crystal, symmetry, system, functional, remark, result
calcium gallium oxide Ca₃GaO, Pm3̄m, -, DFT (PBEsol), -, density of states N(E) averaged over approximately E_F ± 0.2 eV 0.737 states/eV per atom
Si₅C, P3m1, "(0001) in-plane biaxial strain of +1.6%, no out-of-plane cell relaxation", r2SCAN meta-GGA, -, "density of states N(E) averaged over approximately E_F ± 0.2 eV 0.042 states/eV per atom; strain energy 6.318 meV atom⁻¹; average in-plane normal stress (+ tensile, − compressive) 3.726 GPa"
copper gold indium antimonide CuAu₂InSb₂, P4̄m2, cell parameters taken from AgAu₂InSb₂, DFT (PBEsol), -, "density of states N(E) averaged over approximately E_F ± 0.2 eV 0.354 states/eV per atom; direction-averaged Drude plasma frequency 4.572 eV; bare in-plane plasma frequency ω_p,ab 4.466 eV; unscreened plasma frequency along c 4.776 eV; mean ρ_0 × λ over crystal directions 18.12 10⁻¹⁶ Ω m²; product of resistivity and electron mean free path in the ab plane 18.68 10⁻¹⁶ Ω m²"
HfAg2, P4/nmm, at 7.5 GPa, r2SCAN+SOC, -, density of states N(E) averaged over approximately E_F ± 0.2 eV 0.327 states/eV per atom
Co7Cu, Fm-3m, -, DFT (PBEsol), -, net spin moment 1.4 Bohr magnetons per atom
Sn₂PbGe₃Te₆, P1, -, DFT (PBEsol), -, D_calc 6.783 g/cm^3; average distance from each atom to its closest neighbor 2.902 Å; cell parameter a 7.495 Å; b lattice parameter 7.545 Å; c 7.557 Å; average distance from Ge to its 6 nearest neighbors 3.026 Å
lutetium titanium oxide Lu₂Ti₂O₇, C2/m, uniaxial strain ε = +3% along [001], HSE06 hybrid DFT, -, theoretical electronic band gap 5.5 eV
thallium vanadium oxide Tl₃VO₄, Imm2, uniaxial strain ε = -1.5% along [100], r2SCAN meta-GGA, without LO-TO splitting, top zone-centre optical mode 835 cm⁻¹
ScBr₂I, P6₃/mmc, cell parameters taken from TlBr₂I, r2SCAN meta-GGA, -, lowest Γ-point phonon frequency excluding acoustic modes (imaginary reported as negative) -140.4 cm⁻¹
SrAl2Bi2, P63/mmc, -, r2SCAN meta-GGA, -, D_calc 5.775 g/cm^3; average distance from each atom to its closest neighbor 2.839 Å; cell parameter a 4.482 Å; c 18.50 Å; ⟨d⟩ from the Bi site to its 3 NNs 2.813 Å
rubidium potassium gold arsenide RbKAuAs, P2₁/m, cell parameters taken from RbKAgAs, r2SCAN meta-GGA, doubtful, mean high-frequency relative permittivity 6.550; long-wavelength index of refraction (isotropic average) 2.559
rubidium gold hydride Rb₂AuH₅, I4mm, "(001) in-plane biaxial strain of +3.6%, no out-of-plane cell relaxation", PET-MAD-S 1.6+D3(BJ) (machine-learned potential), without LO-TO splitting, top zone-centre optical mode 2106 cm⁻¹
zirconium titanium silver nitride ZrTi₂AgN, P4/mmm, -, HSE06 hybrid DFT, -, mean atomic volume 15 A^3/atom
Fr2SnCl4, I4/mmm, -, r2SCAN+SOC, -, formation enthalpy -1.8 eV per atom
TaAgPd intermetallic, Ama2, -, SOGGA, -, compression modulus 209 GPa
Cs2AuCdI, P4/nmm, -, HSE06 hybrid DFT, -, density of states N(E) averaged over approximately E_F ± 0.2 eV 0.265 states/eV per atom
magnesium zinc telluride MgZnTe₂, P4̄m2, uniaxial strain ε = +2.4% along [001], PBEsol+D3(BJ), -, theoretical electronic band gap 1.6 eV
SrPdP, I41md, "-1.5% uniaxial strain along [100], other dimensions held", DFT (PBEsol), without LO-TO splitting, top zone-centre optical mode 321 cm⁻¹
magnesium mercury zinc telluride MgHg₂Zn₃Te₆, P3m1, -, HSE06 hybrid DFT, -, theoretical electronic band gap 1.1 eV
NaCl-type BaO, -, -1% (001) biaxial strain, DFT (PBEsol), -, "strain energy 2.243 meV atom⁻¹; average in-plane normal stress (+ tensile, − compressive) -1.635 GPa"
zinc-blende AlAs, -, +1.5% (110) biaxial strain, DFT-LDA, -, "strain energy 4.740 meV atom⁻¹; average in-plane normal stress (+ tensile, − compressive) 2.253 GPa"
NOCl, P2₁/c, at 6 gigapascals, rVV10, -, lowest Γ-point phonon frequency excluding acoustic modes (imaginary reported as negative) 65.58 cm⁻¹
rubidium lithium selenide RbLiSe, P6̄m2, -, DFT (PBEsol), without LO-TO splitting, top zone-centre optical mode 356 cm⁻¹
NbTa₂Mo₅ intermetallic, I4/mmm, -, HSE06 hybrid DFT, doubtful: it includes the strain energy of another functional's geometry, formation enthalpy -0.2 eV per atom
MgNbCuNi intermetallic, F4̄3m, cell parameters taken from MgNbIrNi, r2SCAN meta-GGA, -, average distance from each atom to its closest neighbor 2.680 Å; ⟨d⟩ from the Cu site to its 8 NNs 2.680 Å
Hf₃TiC₂N₂, P4mm, -, r2SCAN meta-GGA, -, formation enthalpy -1.5 eV per atom
InGa2AlAs4, R3m, -, r2SCAN meta-GGA, -, formation enthalpy -0.5 eV per atom
Sn2GeSe3, P3m1, +1.6% biaxial strain in the (11-20) plane, r2SCAN meta-GGA, -, lowest Γ-point phonon frequency excluding acoustic modes (imaginary reported as negative) 38.74 cm⁻¹
theta-MnN, I4/mmm, -3% uniaxial strain along [110], MACE-MPA-0 (machine-learned potential), doubtful, mean atomic volume 9 A^3/atom
TaRuNiCu, Pmmm, -, r2SCAN meta-GGA, -, density of states N(E) averaged over approximately E_F ± 0.2 eV 0.231 states/eV per atom; direction-averaged Drude plasma frequency 2.885 eV; mean ρ_0 × λ over crystal directions 32.16 10⁻¹⁶ Ω m²
In₂BNP₂, Cm, -, DFT (PBEsol), -, formation enthalpy -0.1 eV per atom
Mg₂RuGa intermetallic, P6₃/mmc, -, MACE-MPA-0 (machine-learned potential), -, lowest Γ-point phonon frequency excluding acoustic modes (imaginary reported as negative) 69.25 cm⁻¹